| formula | symmetry | method | result |
|---|---|---|---|
| Cu4O(PO4)2 | Pnma | DFT (r2SCAN) | net magnetic moment μ 0.0 μB per atom |
| RbCdBr2F | P21/m | r2SCAN+rVV10 | Bader volume averaged over Rb sites 27.6 Å^3; Bader volume averaged over Cd sites 16.7 Å^3; Bader volume averaged over Br sites 36.9 Å^3; Bader volume averaged over F sites 17.1 Å^3 |